Computed values

When the reaction MoF6 → MoF5* + F* (with one of the surface's O pulled off it and onto the Mo in the product's settled form) on amorphous HfO2 surface with an OH density of 6.7 nm⁻² (1.19 nm² cell, gas at 10 Pa) is calculated with transition-state theory on optB88-vdW//r²SCAN+rVV10 (remark: r2SCAN+rVV10 missed its lab check on sticking probabilities; a higher saddle may lie on the way; one patch of a glass that a learned potential made; other bonds change too), the decadic logarithm of the reverse reaction rate constant, k in s⁻¹, at 250 °C is -0.2 and the decadic logarithm of the reaction probability per incident molecule at 250 °C is 0.0. We ran transition-state theory on HSE06-D3(BJ)//r²SCAN+rVV10 on the reaction O-H* + RuO4 → O-RuO3(OH)* on hydroxylated m-ZrO2(-111) with 4.5 bridging OH/nm² (1.33 nm² cell, gas at 10 Pa) (remark: r2SCAN+rVV10 missed its lab check on sticking probabilities; other bonds change too) and found that its decadic logarithm of the reverse reaction rate constant, k in s⁻¹, at 250 °C is 5.1. We ran transition-state theory on rev-vdW-DF2//r²SCAN+rVV10 on the reaction Ru(EtCp)(NC4H4) → C11H12NRu* + H* (by C-H scission; Ru(EtCp)(NC4H4) = (ethylcyclopentadienyl)(pyrrolyl)ruthenium) on bare TiSi2 (C54) (001) (1.57 nm² cell, gas at 10 Pa) (remark: this method missed its lab check on sticking probabilities; its electronic state is in doubt; other bonds change too; the slab has a lower form) and found that its decadic logarithm of the reverse reaction rate constant, k in s⁻¹, at 250 °C is 10.1. When the reaction O-H* + MoCl5 → O-MoCl4* + HCl at a full inhibitor layer of trimethoxy(propyl)silane (bound by Si(nPr)(OMe)3 + H* → SiC5H13O2* + CH4O; 1.8 per nm²) on O-covered TiN(111) (1 ML O in the sites the next N layer would occupy), 1/3 of the O carrying H (1.62 nm² cell, gas at 10 Pa) is calculated with transition-state theory on r²SCAN+rVV10 (remark: not checked against measurements; each molecule is taken to wait as the bound ion; from a constrained structure, not a true saddle; with estimated vibrations), the decadic logarithm of the reverse reaction rate constant, k in s⁻¹, at 400 °C is 13.1 and the decadic logarithm of the reaction probability per incident molecule at 400 °C is 0.0. We ran transition-state theory on optB88-vdW//r²SCAN+rVV10 on the reaction [C5H7O2]* + Mo(C6H6)2 → [C5H7O2]Mo(C6H6)* + C6H6 at a full inhibitor layer of acetylacetone (enol) (bound by Hacac + NH2* → C5H7O2* + NH3; 3.4 per nm²) on amorphous Si3N4 with 4.3×10¹⁴ cm⁻² NH2 and 4.3×10¹⁴ cm⁻² NH (1.16 nm² cell, gas at 10 Pa) (remark: not checked against measurements; from a constrained structure, not a true saddle; its edge-sharing tetrahedra may be unusually reactive; one patch of a glass that a learned potential made; the slab has a lower form; the top may be a constrained point on the way into the layer; with estimated vibrations) and found that its decadic logarithm of the reverse reaction rate constant, k in s⁻¹, at 250 °C is 8.1. When the reaction HfCp(NMe2)3 → C11H22HfN3* + H* (by C-H scission; HfCp(NMe2)3 = (cyclopentadienyl)tris(dimethylamido)hafnium) at a full inhibitor layer of ethanol (bound by EtOH → C2H5O* + ½ H2; 4.7 per nm²) on bare Cu(111) (1.48 nm² cell, gas at 10 Pa) is calculated with transition-state theory on optB88-vdW//r²SCAN+rVV10 (remark: not checked against measurements; a product has no bond to the surface, and might desorb; the inhibitors move aside, over an unknown barrier; with estimated vibrations), the decadic logarithm of the reverse reaction rate constant, k in s⁻¹, at 250 °C is 11.5. When the reaction CoCp2 → Co(C5H5)* + C5H5* (CoCp2 = bis(cyclopentadienyl)cobalt) on pristine Co(0001) (0.84 nm² cell, gas at 10 Pa) is calculated with transition-state theory on optB88-vdW//r²SCAN+rVV10 (remark: r2SCAN+rVV10 missed its lab check on sticking probabilities; from a constrained structure, not a true saddle; with estimated vibrations), the decadic logarithm of the reverse reaction rate constant, k in s⁻¹, at 250 °C is -6.9 and the decadic logarithm of the reaction probability per incident molecule at 250 °C is 0.0. We ran transition-state theory on rev-vdW-DF2//r²SCAN+rVV10 on the reaction [CH3S]* + Mo(CO)6 → [CH3S]Mo(CO)5* + CO at a full inhibitor layer of methanethiol (bound by MeSH → CH3S* + ½ H2; 7.8 per nm²) on pristine Mo(110) (1.54 nm² cell, gas at 10 Pa) (remark: not checked against measurements; a product has no bond to the surface, and might desorb; from a constrained structure, not a true saddle; with estimated vibrations) and found that its decadic logarithm of the reverse reaction rate constant, k in s⁻¹, at 250 °C is 4.0. We ran transition-state theory on optB88-vdW//r²SCAN+rVV10 on the reaction [C5H14NSi]* + HfCp2Me2 → Me* + [C5H14NSi]Hf(C5H5)2Me* (HfCp2Me2 = bis(cyclopentadienyl)dimethylhafnium) at a full inhibitor layer of (dimethylamino)trimethylsilane (bound by SiMe3(NMe2) → SiC5H14N* + ½ H2; 2.0 per nm²) on bare W(110) (1.48 nm² cell, gas at 10 Pa) (remark: not checked against measurements; from a constrained structure, not a true saddle; other bonds change too; with estimated vibrations) and found that its decadic logarithm of the reverse reaction rate constant, k in s⁻¹, at 250 °C is -1.0. When the reaction Hf(NMe2)4 → C8H23HfN4* + H* (by C-H scission; Hf(NMe2)4 = tetrakis(dimethylamido)hafnium) at a full inhibitor layer of ethanethiol (bound by EtSH → C2H5S* + ½ H2; 6.3 per nm²) on pristine Ru(0001) (1.57 nm² cell, gas at 10 Pa) is calculated with transition-state theory on r²SCAN+rVV10 (remark: not checked against measurements; a product has no bond to the surface, and might desorb; with estimated vibrations), the decadic logarithm of the reverse reaction rate constant, k in s⁻¹, at 250 °C is -1.9. We ran transition-state theory on HSE06-D3(BJ)//r²SCAN+rVV10 on the reaction O-H* + SiMe2(nOct)(NMe2) → O-SiMe2(nOct)* + HNMe2 (SiMe2(nOct)(NMe2) = (dimethylamino)dimethyl(octyl)silane) on amorphous Al2O3 surface with an OH density of 7.2 nm⁻² (2.22 nm² cell, gas at 10 Pa) (remark: r2SCAN+rVV10 missed its lab check on sticking probabilities; a lower path may exist; one patch of a glass that a learned potential made; the slab has a lower form) and found that its decadic logarithm of the reverse reaction rate constant, k in s⁻¹, at 250 °C is -1.3 and its decadic logarithm of the reaction probability per incident molecule at 250 °C is -5.1. When the reaction OH* + imidazole → N2C3H3* + H2O on amorphous SiO2 surface with an OH density of 4.1 nm⁻² (1.45 nm² cell, gas at 10 Pa) is calculated with transition-state theory on HSE06-D3(BJ)//r²SCAN+rVV10 (remark: r2SCAN+rVV10 missed its lab check on sticking probabilities; one patch of a glass that a learned potential made; the reference surface relaxed to a lower form; the slab has a lower form), the decadic logarithm of the reverse reaction rate constant, k in s⁻¹, at 250 °C is 8.7 and the decadic logarithm of the reaction probability per incident molecule at 250 °C is -13.6.